| compound | space group | system | functional | result |
|---|---|---|---|---|
| F6 Ge1 K1 La1 | P3 | - | PET-MAD-S 1.6 (machine-learned potential) | lowest zone-center optical phonon frequency (negative if imaginary) 47.34 cm^-1 |
| ordered ZnTe$_{0.5}$Se$_{0.5}$ | Cm | +2.4% biaxial strain in the (001) plane, other dimensions held | PBEsol | lowest zone-center optical phonon frequency (negative if imaginary) 40.59 cm^-1 |
| ordered In$_{0.125}$Ga$_{0.875}$P | R3m | - | r²SCAN | lowest zone-center optical phonon frequency (negative if imaginary) 38.55 cm^-1; mean phonon thermal conductivity κ$_{ph}$ at a temperature of 300 K 46.91 W/(m K); lattice thermal conductivity κ$_{⊥}$ (normal to c) at 300 K 56.07 W/(m K); c-axis κ$_{lat}$ at 300 K 28.60 W/(m K); orientation-averaged phonon thermal conductivity at 300 K for isotopically pure material 49.87 W/(m K) |
| Ga2 Se1 Te2 | Imm2 | at 8 GPa | r²SCAN | lowest zone-center optical phonon frequency (negative if imaginary) 55.09 cm^-1; mean phonon thermal conductivity κ$_{ph}$ at a temperature of 300 K 4.894 W/(m K); orientation-averaged phonon thermal conductivity at 300 K for isotopically pure material 4.995 W/(m K) |